{"compound": "Zn₂PBr", "space_group": "P4̄m2", "system": "neutral Br vacancy, 32-site supercell, all Δμ = 0 relative to the elemental phases", "method": "r²SCAN", "formation energy E_f [eV]": 3.9}
{"compound": "Sn3Ge4Si5", "space_group": "P1", "system": "neutral Ge vacancy (site 4 of 4), 24-atom cell, from the pure elements", "method": "LAK", "remark": "doubtful: it includes the strain energy of another functional's geometry", "formation energy E_f [eV]": 1.6}
{"compound": "Pt8Cu", "space_group": "I4/mmm", "system": "neutral Cu-on-Pt antisite (next to 2 Cu and 10 Pt), 27-atom cell, Pt-rich", "method": "HSE06", "remark": "doubtful: it includes the strain energy of another functional's geometry", "formation energy E_f [eV]": 0.5}
{"compound": "ZnNiPtTi", "space_group": "I4̄m2", "system": "neutral Zn vacancy, 32-site supercell, all Δμ = 0 relative to the elemental phases", "method": "r2SCAN+SOC", "formation energy E_f [eV]": 1.4}
{"compound": "MoNbS₂Se₂", "space_group": "Imm2", "system": "neutral Nb vacancy (next to 4 S and 2 Se), 24-site supercell, all Δμ = 0 relative to the elemental phases", "method": "PBEsol", "remark": "doubtful: it includes the strain energy of another functional's geometry", "formation energy E_f [eV]": 5.2}
{"compound": "Al₄CoRh₂", "space_group": "P4/mmm", "system": "neutral Al antisite on the Co site, 28-site supercell, all Δμ = 0 relative to the elemental phases", "method": "PET-OMat-S (machine-learned potential)", "formation energy E_f [eV]": 1.4}
{"compound": "ReSc₆O₁₂", "space_group": "R3̄", "system": "neutral He at an interstitial site, 38-site supercell, all Δμ = 0 relative to the elemental phases", "method": "PBEsol", "formation energy E_f [eV]": 1.2}
{"compound": "Al₅Ni₂RhRu₂", "space_group": "P4mm", "system": "neutral Ru vacancy (14-fold site), 40-site supercell, all Δμ = 0 relative to the elemental phases", "method": "r²SCAN", "formation energy E_f [eV]": 1.6}
{"compound": "Y8C4Bi", "space_group": "C2/m", "system": "neutral C vacancy (site 1 of 2), 26-atom cell, from the pure elements", "method": "OFR2", "remark": "doubtful: it includes the strain energy of another functional's geometry", "formation energy E_f [eV]": 1.3}
{"compound": "Ti₄ZrSe₁₀", "space_group": "P3̄m1", "system": "neutral Se vacancy (site 2 of 5), 45-site supercell, all Δμ = 0 relative to the elemental phases", "method": "LDA", "remark": "doubtful: it includes the strain energy of another functional's geometry", "formation energy E_f [eV]": 2.0}
{"compound": "Zn₅MnHf₆", "space_group": "Immm", "system": "neutral Hf antisite on the Zn site (next to 8 Hf), 24-site supercell, all Δμ = 0 relative to the elemental phases", "method": "HSE06", "remark": "doubtful: it includes the strain energy of another functional's geometry", "formation energy E_f [eV]": 2.5}
{"compound": "Mg₆Ba₂Ge₃", "space_group": "P31m", "system": "neutral Mg vacancy (10-fold site), 33-site supercell, all Δμ = 0 relative to the elemental phases", "method": "optB86b-vdW", "remark": "doubtful: it includes the strain energy of another functional's geometry", "formation energy E_f [eV]": 1.2}
{"compound": "Al₄In₂AsSb₅", "space_group": "P1", "system": "neutral Al vacancy (site 4 of 4), 24-site supercell, all Δμ = 0 relative to the elemental phases", "method": "MACE-MPA-0 (machine-learned potential)", "formation energy E_f [eV]": 1.5}
{"compound": "TiTa₂O₆", "space_group": "P4₂/mnm", "system": "neutral Ta vacancy, 36-site supercell, all Δμ = 0 relative to the elemental phases", "method": "MACE-MPA-0 (machine-learned potential)", "formation energy E_f [eV]": 0.4}
{"compound": "Ir₂ThGe₂", "space_group": "P4/nmm", "system": "neutral Th vacancy, 40-site supercell, all Δμ = 0 relative to the elemental phases", "method": "vdW-DF2", "remark": "doubtful: it includes the strain energy of another functional's geometry", "formation energy E_f [eV]": 2.7}
{"compound": "MgRh6Si4", "space_group": "P-6m2", "system": "neutral Si vacancy (9-fold site), 33-atom cell, from the pure elements", "method": "optB86b-vdW", "remark": "doubtful: it includes the strain energy of another functional's geometry", "formation energy E_f [eV]": 4.7}